DFT results

AlN, defect pair of an yttrium atom occupying an aluminum lattice site and a zinc atom occupying an aluminum lattice site, charge +1, spin 1, about C1 symmetry, nucleus: Zn with 4 N at 1.93 to 2.19 Å, part of the defect, 1.96 Å from the atom with the most spin by DD-PBE0 on HSE06 geometries (remark: the isotropic part lacks core polarization) => ⁶⁷Zn isotropic hyperfine interaction A_iso -47.9 MHz, axial hyperfine parameter b(⁶⁷Zn) (where A∥ = a + 2b) 2.52 MHz
wurtzite ZnO (space group P63mc), Os on Zn's site, charge +1, spin 3/2, about Cs symmetry, nucleus: Zn with 4 O at 1.92 to 2.07 Å, 2.96 Å from the atom with the most spin, mean of 2 alike by PBEsol on HSE06 geometries (remark: the ground state is unsure; the isotropic part lacks core polarization) => ⁶⁷Zn isotropic hyperfine interaction A_iso 5.52 MHz, axial hyperfine parameter b(⁶⁷Zn) (where A∥ = a + 2b) 0.20 MHz
GaN, defect pair of an indium atom occupying a gallium lattice site and a zinc atom occupying a gallium lattice site, charge 0, spin 1/2, about Cs symmetry, nucleus: Zn with 4 N at 1.98 to 2.13 Å, part of the defect, 2.13 Å from the atom with the most spin by DFT-HSE06 (remark: the isotropic part lacks core polarization) => ⁶⁷Zn isotropic hyperfine interaction A_iso -54.6 MHz, axial hyperfine parameter b(⁶⁷Zn) (where A∥ = a + 2b) 7.73 MHz
ZnGaInO4 (space group P2/m, No. 10), gold atom occupying a gallium lattice site, Ga and Zn ordered in rows, charge -1, spin 1/2, about Cs symmetry, nucleus: Zn with 5 O at 1.99 to 2.12 Å, 3.13 Å from the atom with the most spin, mean of 2 alike by DFT-HSE06 (remark: the isotropic part lacks core polarization) => ⁶⁷Zn isotropic hyperfine interaction A_iso -4.11 MHz, axial hyperfine parameter b(⁶⁷Zn) (where A∥ = a + 2b) 0.07 MHz
3C-SiC (space group F-43m, No. 216), zinc atom occupying a silicon lattice site, 3C polytype, charge -1, spin 1/2, about C3v symmetry, nucleus: Zn with 4 C at 2.01 to 2.19 Å, part of the defect, 2.19 Å from the atom with the most spin by PBEsol on HSE06 geometries (remark: the isotropic part lacks core polarization) => ⁶⁷Zn isotropic hyperfine interaction A_iso -11.3 MHz, axial hyperfine parameter b(⁶⁷Zn) (where A∥ = a + 2b) 10.4 MHz
rutile SnO2 (space group P42/mnm), N on O's site next to Zn on Sn's site, charge +2, spin 1/2, about C1 symmetry, nucleus: Zn with 3 O at 1.86 to 1.91 Å and 1 N at 2.17 Å, part of the defect, 2.17 Å from the atom with the most spin by PBEsol on HSE06 geometries (remark: the isotropic part lacks core polarization) => ⁶⁷Zn isotropic hyperfine interaction A_iso 6.20 MHz, axial hyperfine parameter b(⁶⁷Zn) (where A∥ = a + 2b) 5.61 MHz